When the (110) surface of PtNiAl2 (space group Pmmm) (6.4 Å film) is calculated with LDA (VWN) (remark: doubtful: it includes the strain energy of another functional's geometry), the specific surface energy is 1.61 J/m^2. When the (10-10) surface plane of nickel monoaluminide (space group R-3m, No. 166) (d_slab = 4.7 Å) is calculated with PBEsol, the specific surface energy is 1.71 J/m^2. When the (11-20) surface of InAlZnO4 (space group R3m) (8.2 Å film) is calculated with PBE, the specific surface energy is 1.02 J/m^2. We ran rSCAN on the (100) surface of tetragonal ZrOS (space group P4/nmm) (9.0 Å film) (remark: doubtful: it includes the strain energy of another functional's geometry) and found that its specific surface energy is 0.99 J/m^2. We ran PBE on the (110) surface plane of zircon-type calcium chromate (d_slab = 10.4 Å) (remark: doubtful) and found that its specific surface energy is 0.40 J/m^2. We ran EAM (force field) on the (010) surface plane of ordered W0.5Mo0.5 (space group Cmmm, No. 65) (d_slab = 8.9 Å) and found that its specific surface energy is 2.36 J/m^2. When the (11-20) surface of θ-TaN (space group P-6m2) (10.2 Å film) is calculated with PBEsol, the specific surface energy is 3.46 J/m^2. When the (10-10) surface plane of hcp yttrium (space group P6_3/mmc, No. 194) (d_slab = 12.5 Å) is calculated with PBEsol, the specific surface energy is 1.06 J/m^2. When the (100) surface plane of tetragonal STO (space group I4/mcm, No. 140) (d_slab = 5.6 Å) is calculated with MACE-MPA-0 (machine-learned potential), the specific surface energy is 0.79 J/m^2. When the (11-20) surface plane of O3-sodium cobalt oxide (d_slab = 5.8 Å) is calculated with r2SCAN+rVV10, the specific surface energy is 2.21 J/m^2. We ran PET-OMat-S (machine-learned potential) on the (010) surface plane of intermetallic TiMo (space group Cmmm, No. 65) (d_slab = 11.7 Å) and found that its specific surface energy is 1.95 J/m^2. When the (100) surface plane of ordered Cd0.2Hg0.8S (space group I-4m2, No. 119) (d_slab = 4.2 Å) is calculated with MACE-MPA-0 (machine-learned potential), the specific surface energy is 0.14 J/m^2. We ran MACE-MPA-0 (machine-learned potential) on the (010) surface plane of intermetallic Ti5Nb (space group Cm, No. 8) (d_slab = 5.7 Å) and found that its specific surface energy is 1.80 J/m^2. We ran PET-OMat-S (machine-learned potential) on the (110) surface plane of ordered Ba0.5Ca0.5 (space group Pm-3m, No. 221) (d_slab = 16.4 Å) and found that its specific surface energy is 0.24 J/m^2. We ran PBE+D3 on the (001) surface plane of rock salt indium nitride (space group Fm-3m, No. 225) (d_slab = 4.7 Å) (remark: doubtful: it includes the strain energy of another functional's geometry) and found that its specific surface energy is 1.13 J/m^2. We ran PBE on the (110) surface plane of palladium nickel silicide (PdNiSi2) (space group P2_1/m, No. 11) (d_slab = 8.6 Å) (remark: doubtful: it includes the strain energy of another functional's geometry) and found that its specific surface energy is 1.55 J/m^2. We ran PBE on the (010) surface plane of Nb2TaCN2 (space group Imm2, No. 44) (d_slab = 6.6 Å) (remark: doubtful: it includes the strain energy of another functional's geometry) and found that its specific surface energy is 1.52 J/m^2. When the (110) surface of rutile GeO2 (space group P42/mnm) (12.5 Å film) is calculated with MACE-MPA-0 (machine-learned potential), the specific surface energy is 0.92 J/m^2. When the (110) surface of TiGeSi (space group F222) (6.4 Å film) is calculated with MACE-MPA-0 (machine-learned potential), the specific surface energy is 1.60 J/m^2. When the (100) surface plane of platinum nickel silicide (PtNiSi2) (space group Pmn2_1, No. 31) (d_slab = 10.6 Å) is calculated with r²SCAN (remark: doubtful: it includes the strain energy of another functional's geometry), the specific surface energy is 1.71 J/m^2. When the (100) surface plane of intermetallic Ru3Co4 (space group C2/m, No. 12) (d_slab = 8.2 Å) is calculated with LDA, the specific surface energy is 3.27 J/m^2. When the (11-20) surface plane of titanium aluminide (space group P-6m2, No. 187) (d_slab = 7.2 Å) is calculated with PBEsol (remark: doubtful: it includes the strain energy of another functional's geometry), the specific surface energy is 1.79 J/m^2. We ran r²SCAN on the (100) surface of Cd3SSe2 (space group I-4m2) (8.6 Å film) and found that its specific surface energy is 0.38 J/m^2. We ran PBEsol on the (010) surface plane of Ti2HfSi3C6 (space group Cm, No. 8) (d_slab = 9.7 Å) (remark: doubtful: it includes the strain energy of another functional's geometry) and found that its specific surface energy is 1.99 J/m^2.